Computed values

DFT (PBEsol) run on CdZrNi2 (P4/mmm) finished: elastic constant C13 = 97.05 GPa, elastic constant C33 = 177.2 GPa, elastic constant C44 = 50.27 GPa, Drude plasma energy (mean over directions) = 4.800 eV, Drude plasma energy (in the basal plane) = 4.817 eV, Drude plasma energy (along c) = 4.766 eV
DFT (PBEsol) run on KIrS2 (R3m) finished: elastic constant C13 = 41.25 GPa, elastic constant C33 = 98.12 GPa, elastic constant C44 = 29.50 GPa, Poisson's ratio (Hill average) = 0.279, longitudinal speed of sound in a polycrystal = 4.585 km/s, transverse speed of sound in a polycrystal = 2.541 km/s
HSE06 hybrid DFT run on Ag3Cu (I4/mmm) finished: elastic constant C13 = 83.23 GPa, elastic constant C33 = 115.5 GPa, elastic constant C44 = 43.50 GPa, Poisson's ratio (Hill average) = 0.374
DFT (PBEsol) run on Pt2CuAl intermetallic (#139) finished: elastic constant C13 = 191.1 GPa, elastic constant C33 = 265.6 GPa, elastic constant C44 = 104.4 GPa, Poisson's ratio (Hill average) = 0.335, longitudinal speed of sound in a polycrystal = 4.748 km/s, transverse speed of sound in a polycrystal = 2.364 km/s
DFT-LDA run on Y2SbSe (#166) finished: elastic constant C13 = 62.12 GPa, elastic constant C33 = 118.6 GPa, elastic constant C44 = 70.97 GPa, Poisson's ratio (Hill average) = 0.256, longitudinal speed of sound in a polycrystal = 4.764 km/s, transverse speed of sound in a polycrystal = 2.730 km/s
DFT (PBEsol) run on LaLiSTe (#166) finished: elastic constant C13 = 30.41 GPa, elastic constant C33 = 64.03 GPa, elastic constant C44 = 23.48 GPa, Poisson's ratio (Hill average) = 0.306, longitudinal speed of sound in a polycrystal = 3.893 km/s, transverse speed of sound in a polycrystal = 2.058 km/s
DFT (PBEsol) run on NbPt2 intermetallic (#139) finished: elastic constant C13 = 177.2 GPa, elastic constant C33 = 489.1 GPa, elastic constant C44 = 97.62 GPa, Drude plasma energy (mean over directions) = 4.612 eV, Drude plasma energy (in the basal plane) = 4.558 eV, Drude plasma energy (along c) = 4.717 eV
rev-vdW-DF2 run on NbS2H (#160) finished: elastic constant C13 = 10.40 GPa, elastic constant C33 = 44.69 GPa, elastic constant C44 = 13.89 GPa, Poisson's ratio (Hill average) = 0.236
DFT (PBEsol) run on Y6ZnGeN8 (#111) finished: elastic constant C13 = 109.9 GPa, elastic constant C33 = 135.7 GPa, elastic constant C44 = 39.48 GPa, Poisson's ratio (Hill average) = 0.390, longitudinal speed of sound in a polycrystal = 5.599 km/s, transverse speed of sound in a polycrystal = 2.378 km/s
DFT (PBEsol) run on Sc3AlO6 (scandium aluminum oxide) (#148) finished: elastic constant C13 = 138.2 GPa, elastic constant C33 = 262.4 GPa, elastic constant C44 = 88.10 GPa, Poisson's ratio (Hill average) = 0.293, longitudinal speed of sound in a polycrystal = 8.877 km/s, transverse speed of sound in a polycrystal = 4.800 km/s
DFT (PBEsol) run on Hf2S (P-3m1) finished: elastic constant C13 = 116.0 GPa, elastic constant C33 = 232.4 GPa, elastic constant C44 = 100.5 GPa, Poisson's ratio (Hill average) = 0.310, longitudinal speed of sound in a polycrystal = 4.498 km/s, transverse speed of sound in a polycrystal = 2.360 km/s
DFT (PBEsol) run on Cd2AgAlTe4 (cadmium silver aluminum telluride) (#121) finished: elastic constant C13 = 39.14 GPa, elastic constant C33 = 57.02 GPa, elastic constant C44 = 21.40 GPa, Poisson's ratio (Hill average) = 0.346, longitudinal speed of sound in a polycrystal = 3.424 km/s, transverse speed of sound in a polycrystal = 1.661 km/s
DFT (PBEsol) run on BaPdNiGa intermetallic (#160) finished: elastic constant C13 = 30.34 GPa, elastic constant C33 = 90.85 GPa, elastic constant C44 = 12.46 GPa, Drude plasma energy (mean over directions) = 4.069 eV, Drude plasma energy (in the basal plane) = 4.719 eV, resistivity times mean free path, ρλ (mean over directions) = 15.48 10⁻¹⁶ Ω m²
DFT (PBEsol) run on ordered MnRu2Al1.5In1.5 (#139) finished: elastic constant C13 = 136.4 GPa, elastic constant C33 = 220.7 GPa, elastic constant C44 = 70.65 GPa, largest spin moment on one atom = 3.007 μB, Poisson's ratio (Hill average) = 0.321, longitudinal speed of sound in a polycrystal = 5.255 km/s
DFT (PBEsol) run on CsNaSe (P-6m2) finished: elastic constant C13 = 6.52 GPa, elastic constant C33 = 26.48 GPa, elastic constant C44 = 7.06 GPa, Poisson's ratio (Hill average) = 0.284, longitudinal speed of sound in a polycrystal = 2.844 km/s, transverse speed of sound in a polycrystal = 1.561 km/s
DFT (PBEsol) run on Ga5AlPAs5 (#156) finished: elastic constant C13 = 31.36 GPa, elastic constant C33 = 158.3 GPa, elastic constant C44 = 34.80 GPa, Poisson's ratio (Hill average) = 0.251, Vickers hardness (empirical estimate) = 6.502 GPa, longitudinal speed of sound in a polycrystal = 5.159 km/s